Computed values

Compound & Space group & System & Functional & Remark & Result & observed \\
\hline
Ag2CdGeSe2S2 & C2 & - & DFT-r2SCAN & - & hole mass (harmonic mean over directions) 0.292 m_e; highest zone-centre vibration of the computed cell 360.3 cm⁻¹; energy of mixing from Ag2CdGeS4 and Ag2CdGeSe4 in the I-42m structure 0.645 meV/atom & - \\
WOF$_{3}$ & #63 & (100) plane strained biaxially by +2.4%, remaining dimensions unchanged & HISS+SOC & - & density of states within about 0.2 eV of the Fermi level 0.161 states/eV per atom & - \\
InGa$_{3}$AlN$_{5}$ & #160 & - & DFT-PBEsol & - & hole mass (harmonic mean over directions) 0.474 m_e; shear modulus (Hill average) 89.64 GPa; Young's modulus (Hill average) 229.8 GPa; elastic constant C11 318.0 GPa; elastic constant C12 109.0 GPa & - \\
CdHg$_{2}$In$_{3}$Sb$_{3}$Te$_{3}$ & #8 & - & MACE-MPA-0 (machine-learned potential) & - & bulk modulus 37 GPa & - \\
HfGeSe & #129 & - & DFT-PBEsol & - & bulk modulus 123 GPa & - \\
NaLiCl$_{2}$ & #38 & - & r2SCAN+D3(BJ)-ATM & - & highest zone-centre vibration of the computed cell 297.9 cm⁻¹ & - \\
TaCu5 & Cmmm & - & DFT-r2SCAN & - & formation energy 0.2 eV per atom & - \\
LiSc2NbO6 & R3 & +4.5% biaxial strain in the (0001) plane & MACE-MPA-0 (machine-learned potential) & - & energy relative to the unstrained cell 39.78 meV/atom; mean in-plane stress, positive in tension 11.19 GPa & - \\
MgYZn4 & Immm & - & HISS & - & calculated band gap 0.0 eV & - \\
AuPbAsO4 & P-1 & - & DFT-HSE06 & doubtful: it includes the strain energy of another functional's geometry & formation energy -1.0 eV per atom & - \\
CaSiTeO6 & P312 & - & DFT-PBEsol & - & lowest optical phonon at the zone centre (negative if imaginary) 188.2 cm⁻¹; mean electronic relative permittivity 3.516; mean lattice thermal conductivity at 300 K 11.66 W/(m K); lattice thermal conductivity across the c axis at 300 K 14.84 W/(m K); mean lattice thermal conductivity at 300 K with a single isotope of each element 11.90 W/(m K); long-wavelength refractive index (mean over directions) 1.875 & - \\
ScBiS$_{2}$ & #1 & - & DFT-PBEsol & - & bulk modulus 43 GPa & - \\
Ag$_{2}$CdSiSSe$_{3}$ & #8 & (001) plane strained biaxially by +1% & DFT-r2SCAN & - & lowest optical phonon at the zone centre (negative if imaginary) 29.78 cm⁻¹ & - \\
Zr2RuHg & P4/mmm & - & DFT-r2SCAN & - & density of states within about 0.2 eV of the Fermi level 0.629 states/eV per atom; mean Fermi velocity 3.470 10⁵ m/s & - \\
gallium sesquioxide & #148 & - & DFT-HSE06 & - & calculated band gap 4.6 eV & Ga2O3 (C2/m): band gap 4.9 eV (bulk) \\
YSc5AlN7 & R3m & - & DFT-PBEsol & without LO-TO splitting & highest zone-center phonon frequency 662 cm⁻¹ & - \\